DFT results

We ran r2SCAN+rVV10 on a Cl atom (bonded to Hf of the surface; accepting 3 H bonds from O) of reacted HCl (split into Cl (on Hf) and H (on O)) on hydroxylated m-HfO₂(1̄11) with 2.3 terminal OH, 2.3 bridging OH and 2.3 H₂O per nm² (surface concentration Γ = 0.76 nm⁻²) (remark: other products may be lower) and found that its adsorbate–substrate bond distance d(Cl–Hf) is 2.67 Å, its shortest H···acceptor distance among hydrogen bonds accepted from O is 2.10 Å and its height z (z = 0 at the top heavy atom of the adsorbate-free surface) is 0.2 Å.